Calculations on Al_Mo at a ⟨100⟩-type edge dislocation in molybdenum (Mo) (Im3̄m, #229) (b = ⟨100⟩, line direction ⟨011⟩, slip plane (011), defect spacing of 8.9 Å along the line) with RPBE on PBEsol geometries (remark: the same calculation in r2SCAN missed its lab check in other metals) yield an Eb to the dislocation, positive if attractive of 0.79 eV. Calculations on MoSi₂ (C11b), (103)[010] symmetric tilt GB, B on Si site (solute concentration at the boundary of 1 atom/0.99 nm²) with r2SCAN meta-GGA (remark: not checked against measurements) yield a Rice-Wang change in work of separation per solute atom, solute at its most stable site on either fracture surface (negative if embrittling) of -0.18 eV, a change in work of separation per unit area (solute at its most stable site on either fracture surface) of -0.03 J m-2 and a ΔE_seg,surf vs substitutional site in bulk MoSi₂, most stable site on either fracture surface, negative if bound of -0.61 eV. With r2SCAN meta-GGA, we obtain for a Zn atom (bonded to 4 O at 1.96 to 1.99 Å) in amorphous InGaZnO_x (In/Ga/Zn molar ratio 1/1/4) (melt-quench model no. 3, without defects) (remark: such values missed their lab check; a learned potential made the glass) a ⁶⁷Zn NQCC (C_Q) of 14.1 MHz and an EFG asymmetry parameter η of 0.70. With LAK + Boltzmann transport with a constant mean free path, we obtain for BeIr₅Mg₂B₂ (P4/mbm, #127) (cell and coordinates from the r²SCAN meta-GGA) (remark: the same calculation in r2SCAN missed its lab check; may not be converged; so anisotropic that a polycrystal's value can lie far from the mean) a weak-field ordinary Hall coefficient at 295 K with the magnetic field along the a axis of 2.84 ×10⁻¹⁰ m³/C, a low-field ordinary RH (295 K, H ∥ c) of -0.282 ×10⁻¹⁰ m³/C and a directionally averaged low-field Hall coefficient R0 at T = 295 K of 1.80 ×10⁻¹⁰ m³/C. With TASK, we obtain for W substituting for In, with H added, near the a-Al₂O₃/a-In₃GaZn₂O₈ interface (2.5 Å from interface 1 on the amorphous In₃GaZn₂O₈ side) (remark: one site in one model; one charge is only metastable; the glass itself may hold the carrier; includes a wider rearrangement of the stack; the same calculation in HSE06 missed its lab check) a Fermi level above the amorphous In₃GaZn₂O₈ VBM at which charge states +2 and +1 have equal formation energy of 2.33 eV. With rev-vdW-DF2, we obtain for Te interstitial impurity inside a free-standing trigonal-prismatic (2H) WTe₂ monolayer (remark: such values missed their lab check) a (2+/1+) defect level above the top of the valence band of -0.30 eV, a (2+/1+) defect level below the bottom of the conduction band of 1.40 eV and an absolute (+2/+1) transition level (vacuum level = 0) of -5.20 eV. Calculations on the Ga + Bi system (two neutral atoms in free space) (zero of energy at infinitely separated atoms, lowest electronic state obtained) with scalar-relativistic CCSD(T) (remark: not checked against measurements; lacks spin-orbit coupling, which matters here) yield a two-body interaction energy at 1.1 Å separation of 134.3 eV, a two-body interaction energy at 1.2 Å separation of 84.73 eV, a two-body interaction energy at 1.3 Å separation of 54.06 eV, a two-body interaction energy at 1.4 Å separation of 34.67 eV, a two-body interaction energy at 1.5 Å separation of 22.17 eV and a two-body interaction energy at 1.6 Å separation of 14.00 eV. Calculations on [Sc(HO₂)(H₂O)₅]2+ = [Sc(HO₂)(OH)(H₂O)₄]+ + H+ (aqueous) (ligand, in any protonation state: peroxide) with DLPNO-CCSD(T)/CBS//B3LYP-D4 plus ωB97M-V/SMD solvation with no outer waters and a literature proton hydration energy (remark: the same calculation in ωB97M-V/SMD missed its lab check; the method's mean absolute error on like measurements is 4.4 log units) yield a negative base-10 logarithm of the acid dissociation constant at 25 °C of 5.4.